With r2SCAN, we obtain for Zn3Rh2Ca4 (space group C2/m, monoclinic) a states at the Fermi level per eV per atom of its element (Ca 3d) of 0.42, a states at the Fermi level per eV per atom of its element (Rh 4d) of 0.33 and a states at the Fermi level per eV per atom of its element (Zn 3d) of 0.010. With r2SCAN, we obtain for HfPd4In3 (space group I4/mmm) a states at the Fermi level per eV per atom of its element (Hf 5d) of 0.40, a states at the Fermi level per eV per atom of its element (Pd 4d) of 0.13, a states at the Fermi level per eV per atom of its element (In 5s) of 0.038 and a states at the Fermi level per eV per atom of its element (In 5p) of 0.22.